* amorphous SiO2 with 4.1 OH/nm², reaction O-H* + RuO4 → O-RuO3(OH)* at a full inhibitor layer of butylphosphonic acid (bound by BuPO3H2 + OH* → PC4H10O3* + H2O; 3.4 per nm²), less one molecule per cell,, at a gas pressure of 10 Pa, in a 1.45 nm² simulation cell: transition-state theory on rev-vdW-DF2//r2SCAN+rVV10 (remark: not checked against measurements; an unconfirmed saddle; one patch of a glass that a learned potential made; the product can fall back, so it assumes a further step that takes 1 s; the slab has a lower form; with estimated vibrations) log10 of the net rate per site in s⁻¹ at 150 °C, for this reaction in the absence of competing ones -22.3, log10 of the net rate per site in s⁻¹ at 250 °C, for this reaction in the absence of competing ones -20.4, log10 of the net rate per site in s⁻¹ at 350 °C, for this reaction in the absence of competing ones -19.0